Simulation summary

Q: What does r2SCAN give for Cd5S3Te2 (I-4m2) (remark: without LO-TO splitting)?
A: The highest-frequency Γ mode without LO–TO splitting is 264 cm⁻¹.

Q: What does r2SCAN give for GeSi3 (R-3) (+1% biaxial strain in the (0001) plane)?
A: The volume per atom is 19.3 Å^3/atom.

Task: estimate the PBEsol result for RuCoNiAl3 (P4mm) (-2% biaxial strain in the (001) plane).
Answer: volume per atom 11.8 Å^3/atom

Task: estimate the r2SCAN result for Sr2Ag3In (Cm) (at 2 GPa).
Answer: unit-cell edge length a 10.94 Å, lattice parameter b 4.875 Å, lattice parameter c 7.694 Å, volumetric mass density 6.661 g/cm³, avg. NN distance r_NN 2.961 Å and minimum distance from Ag to its nearest neighbors 2.803 Å

Q: What does LDA give for Cs2Al2As2S (C2/m) (at 8 GPa)?
A: The frequency of the lowest Γ-point optical mode (negative values denote imaginary frequencies) is 57.18 cm⁻¹.

Q: What does r2SCAN give for SnGe6C (Pm)?
A: The volume per atom is 21.0 Å^3/atom.

Q: What does TASK give for PbFe2S4 (I4/m)?
A: The total magnetic moment per atom is 0.00 μB per atom.

Q: What does BEEF-vdW give for K2BrI (R-3m) (remark: without LO-TO splitting)?
A: The highest-frequency Γ mode without LO–TO splitting is 130 cm⁻¹.

Q: What does HISS+SOC give for La3AgAl3Ge2 (P-62m)?
A: The calculated E_g is 0.00 eV.

Q: What does r2SCAN give for BaScZn2Ge2 (P-3m1) (remark: doubtful)?
A: The Drude ħω_p (c-axis component) is 2.265 eV and the out-of-plane (c-axis) ρλ product is 35.60 10⁻¹⁶ Ω m².

Task: estimate the PBEsol result for Rb3TeF (Pm-3m).
Answer: average ε_∞ 3.827, isotropically averaged refractive index n(λ → ∞) 1.956 and n_e − n_o 0.000

Task: estimate the PET-OMat-S+D3(BJ) (machine-learned potential) result for In2S3 (C2/m) (+3% biaxial strain in the (001) plane, other dimensions held).
Answer: strain-induced change in total energy 13.52 meV/atom and half-trace of the in-plane stress tensor (compression negative) 2.938 GPa

Q: What does PBEsol give for MoAlB4 (Immm)?
A: The longitudinal acoustic velocity (polycrystalline average) is 9.369 km/s, the transverse wave speed c_T in a polycrystalline solid is 5.526 km/s and the Debye temperature from elastic constants is 894.0 K.

Task: estimate the PET-OMAD-S (machine-learned potential) result for V3Cr2W7 (Immm) (+3.6% biaxial strain in the (100) plane).
Answer: frequency of the lowest Γ-point optical mode (negative values denote imaginary frequencies) 106.8 cm⁻¹

Task: estimate the r2SCAN+D3(BJ) result for LaFBr2 (P63/mmc) (-1.5% uniaxial strain along [11-20]).
Answer: volume per atom 26.8 Å^3/atom

Q: What does r2SCAN give for HfTa3Pd2Sb6 (Fmm2)?
A: The average nearest-neighbor distance around Hf (CN = 9) is 2.947 Å.

Q: What does AM05 give for In5Sb3Te3 (Pmm2) (remark: doubtful: it includes the strain energy of another functional's geometry)?
A: The E_f is -0.17 eV atom⁻¹.

Task: estimate the SevenNet-l3i5 (machine-learned potential) result for Ba2PdO4 (Cmmm).
Answer: B_0 72 GPa

Task: estimate the RPA@r2SCAN result for LaYH4 (P4/mmm) (1 + 1 superlattice).
Answer: E_f -0.70 eV atom⁻¹

Task: estimate the PBEsol result for KCuC2 (C2/m) (remark: doubtful: it relaxed to a cell whose proportions differ from the given one's by over 8%).
Answer: average ε_∞ 4.047 and isotropically averaged refractive index n(λ → ∞) 2.012

Task: estimate the PBEsol result for Li2Cd2BrCl5 (P1).
Answer: frequency of the lowest Γ-point optical mode (negative values denote imaginary frequencies) 64.13 cm⁻¹, average ε_∞ 3.740 and isotropically averaged refractive index n(λ → ∞) 1.934

Task: estimate the r2SCAN result for InAlPSb (R3m).
Answer: volume per atom 27.5 Å^3/atom

Q: What does PBEsol give for K2HfH6 (P-62m)?
A: The harmonic mean of the directional hole effective masses is 2.561 m_e, the isotropic shear modulus μ (Hill approximation) is 24.98 GPa, the Young's modulus (Voigt–Reuss–Hill average) is 61.87 GPa, the second-order elastic constant C11 is 70.21 GPa and the second-order elastic constant C12 is 23.95 GPa.

Task: estimate the DD-r2SCANH result for Zn4SSe3 (P-43m).
Answer: calculated direct band gap 2.870 eV

Q: What does PBEsol give for SrCu2O2 (I41/amd) (+2% uniaxial strain along [001], other dimensions held)?
A: The ε(0) is 14.5.

Q: What does PET-MAD-S 1.6 (machine-learned potential) give for In3GaAl3P7 (R3m)?
A: The volume per atom is 22.6 Å^3/atom.

Q: What does MACE-MPA-0 (machine-learned potential) give for PbNb2O6 (C2/m) (+3% biaxial strain in the (001) plane) (remark: without LO-TO splitting)?
A: The highest-frequency Γ mode without LO–TO splitting is 798 cm⁻¹.

Task: estimate the r2SCAN+rVV10 result for SrCaGe2Se4 (P2/m) (+2.4% biaxial strain in the (001) plane, other dimensions held).
Answer: strain-induced change in total energy 10.76 meV/atom and half-trace of the in-plane stress tensor (compression negative) 2.699 GPa

Task: estimate the HSE06 result for WMoRhAg (Pmmm).
Answer: D(E) averaged from about 0.2 eV below to about 0.2 eV above E_F 0.710 states/eV per atom, mean Fermi velocity ⟨v_F⟩ 4.193 10⁵ m/s, isotropic shear modulus μ (Hill approximation) 89.73 GPa, Young's modulus (Voigt–Reuss–Hill average) 241.2 GPa, ν_VRH 0.344 and longitudinal acoustic velocity (polycrystalline average) 5.285 km/s

Task: estimate the PBEsol+D3(BJ) result for In2Ga2Te3Se3 (Cm) (remark: doubtful: it includes the strain energy of another functional's geometry).
Answer: mixing energy relative to InGaSe3 and InGaTe3 in the Cmc21 structure 20.79 meV/atom

Q: What does HSE06 give for Fr4BiAsSb4 (Fmm2)?
A: The calculated direct band gap is 0.750 eV and the harmonic mean of the directional hole effective masses is 0.475 m_e.

Task: estimate the MACE-MPA-0 (machine-learned potential) result for ScZnAlO4 (R3m) (+1.2% uniaxial strain along [0001]).
Answer: strain-induced change in total energy 1.015 meV/atom and uniaxial stress (+ tensile, − compressive) 2.447 GPa